First-principles data

Task: estimate the r2SCAN (CP2K, on a learned potential's structure, mesh ang: 28, transmission mesh ang: 130) result for a Σ3(111) grain boundary in Mo with S for its roomy atom and C for its tight atom.
Answer: GB resistance-area product (RA) 1.612 fΩ m²